DFT results

With PBEsol+DMFT, we obtain for V2Mn2Se3S3 in No. 6 (constrained to the Co2V2Se3S3 lattice) a largest lasting moment of a d shell in the paramagnet of 3.488 μB and a largest instantaneous moment of a d shell of 3.687 μB.